Computed values

compound, space group, method, cell volume per atom [Å³/atom]
Ag2SnTe2S, Cmc21, r2SCAN, 30.2